| crystal | space group | method | CBM effective mass [mₑ] |
|---|---|---|---|
| CsKPb2As2 | P3m1 | r2SCAN+rVV10 | 0.31 |
| MgZrS3 | P2_1/m | r²SCAN | 0.79 |
| LiCuNb2O6 | R3 | r²SCAN | 1.60 |
| SrMg2Br6 | P-31m | r2SCAN+rVV10 | 0.31 |
| molybdenum(IV) fluoride (MoF4) | Fmmm | r2SCAN+U+rVV10 | 6.70 |
| KCaPSe4 | P2_1/m | r2SCAN+rVV10 | 0.71 |
| barium bismuth titanate (BaBi4Ti4O15) | I4/mmm | r²SCAN | 1.00 |
| SrNdAuTe3 | Cmcm | r2SCAN+rVV10 | 0.70 |
| FrKMnCl4 | P21/m | r2SCAN+U+rVV10 | 0.46 |
| TbDyCu2O2Se2 | P4mm | r²SCAN | 0.28 |
| NiAl2Br8 | C2/c | r2SCAN+U+rVV10 | 30.00 |
| RaFe2Se3 | Pm | r2SCAN+rVV10 | 8.40 |
| cadmium sulphite (CdSO3) | R-3 | r²SCAN | 0.69 |
| Na2EuMgSb2 | Pmc21 | r2SCAN+rVV10 | 0.47 |
| Tl2TeS3 | Pnma | r2SCAN+rVV10 | 0.55 |
| β-Tl4CrI6 | - | r2SCAN+U+rVV10 | 5.30 |